Computed values

Rb2MnF5 (P4/mmm), Ge(Mn), 1 of 4 replaced by BEEF-vdW (remark: doubtful: it includes the strain energy of another functional's geometry) → substitution energy 0.90 eV
Chevrel phase CaMo6S8, Se(S) (next to 1 Ca and 3 Mo), 1 of 16 replaced by HSE06 hybrid DFT (remark: doubtful: it includes the strain energy of another functional's geometry) → substitution energy 0.55 eV
Rb2Li2ThO4 (C2/m), S(O) (4-fold site), 1 of 16 replaced by HSE06 hybrid DFT (remark: doubtful: it includes the strain energy of another functional's geometry) → substitution energy 1.76 eV
Hf3Sn2S5Se5 (P3m1), In(Sn) (site 2 of 2), 1 of 6 replaced by BEEF-vdW (remark: doubtful: it includes the strain energy of another functional's geometry) → substitution energy 0.37 eV
stannite copper zinc germanium selenide (I-42m), Ta(Cu), 1 of 8 replaced by PET-MAD-S 1.6 (machine-learned potential) → substitution energy 1.90 eV
defect chalcopyrite manganese thiogallate, Pb(Ga) (site 1 of 2), 1 of 10 replaced by r2SCAN meta-GGA → substitution energy 1.93 eV
La2ZnN2 (I4/mmm), P(N), 1 of 10 replaced by HSE06 hybrid DFT (remark: doubtful: it includes the strain energy of another functional's geometry) → substitution energy 0.31 eV
V2PtSi2 (P4/mbm), Cr(V), 1 of 12 replaced by rMS-RPBEl (remark: doubtful: it includes the strain energy of another functional's geometry) → substitution energy 0.54 eV
Sc2ZrN3 (P-3m1), Ti(Zr), 1 of 4 replaced by r²SCAN+SOC → substitution energy 0.34 eV
Co2AlSi2 (P-3m1), As(Co), 1 of 12 replaced by SevenNet-0 (machine-learned potential) → substitution energy 2.65 eV
Y3Sc3RuBi2 (P31m), Cd substituting for Bi, 1 in 6 by HSE06 hybrid DFT → substitution energy 1.86 eV
Ti3NiS6 (P-31c), Zr(Ti) (site 2 of 2), 1 of 12 replaced by SevenNet-l3i5 (machine-learned potential) → substitution energy -0.20 eV